DFT results

LAK on r2SCAN geometries run on amorphous InGaZnO4 of low density (4.75 g/cm³), H atom (neighbours In at 1.91 Å (which has 5 O), In at 2.04 Å (5 O); nearest O at 2.49 and 2.52 Å) at an O vacancy holding two H (charge 0; as two H on metals; the missing O was bonded to 2 In and 1 Ga; nearest metals Ga at 1.7 Å, In at 2.0 Å, In at 2.4 Å, Ga at 3.3 Å and Zn at 3.8 Å) (remark: such values missed their lab check, which had only other elements; a learned potential made the glass; the sign means little, as η is near 1) finished: electric quadrupole coupling constant C_Q of the ²H nucleus = 0.033 MHz, electric-field-gradient (EFG) asymmetry η = 0.98